At the DFT (r2SCAN) level, ErH₃O₃(0001) (P6₃/m) (t_film = 5.2 Å) (remark: not the ground state; doubtful: the run may have ended in a false, metastable or unconverged electronic or spin state) shows a work function Φ of 4.3 eV. According to DFT (r2SCAN), CrW₂(001) (Cmcm) (t_film = 10.9 Å) has a work function Φ of 4.8 eV.